First-principles data

With r2SCAN, we obtain for CaHf4O9 (space group P1) (no spin) a mass per unit volume of 8.95 g cm⁻³ and a cohesion energy of 7.53 eV per atom.